Simulation summary

LDA gives the (10-10) surface of CsH in P63/mmc (18.6 Å film) an ionization potential of 2.00 eV. PBEsol gives the (11-20) surface of calcium iridium oxide CaIr2O6 in P-31m (5.2 Å thin film) an average DOS within approximately ±0.2 eV of the Fermi level of 0.626 states/eV per atom and a highest spin moment of any atom of 0.000 Bohr magnetons.